First-principles data

tetragonal Ti2N (space group P4_2/mnm, tetragonal), phosphorus trapped by the nitrogen vacancy, P adjacent to 6 Ti
functional: r²SCAN+rVV10 on rescaled r²SCAN geometries
remark: not checked against measurements; the lowest interstitial has a host atom off its site, which may take a high barrier to reach; in the undisturbed crystal it would dissolve less, bind to vacancies more strongly and perhaps move faster
binding energy of interstitial phosphorus to the vacancy excluding ZPE (positive for attraction): 1.94 eV
P–vacancy binding energy (relative to interstitial P, positive for attraction, with r2SCAN ZPE correction): 1.94 eV

cubic TaC (space group Fm-3m, cubic), phosphorus trapped by the tantalum vacancy, P adjacent to 3 C
functional: r2SCAN
remark: not checked against measurements; the small cell strains the interstitial, raising its energy
binding energy of interstitial phosphorus to the vacancy excluding ZPE (positive for attraction): 5.86 eV
Eb of interstitial P to the vacancy (with ZPE, Eb > 0 for attraction): 5.88 eV

hexagonal TaN (space group P-6m2, hexagonal), phosphorus trapped by the nitrogen vacancy, phosphorus with 6 Ta and 8 N in its coordination shell
functional: RPBE on rescaled r²SCAN geometries
remark: not checked against measurements; the small cell strains the interstitial, raising its energy
binding energy of interstitial phosphorus to the vacancy excluding ZPE (positive for attraction): 8.31 eV
P–vacancy binding energy (relative to interstitial P, positive for attraction, with r2SCAN ZPE correction): 8.30 eV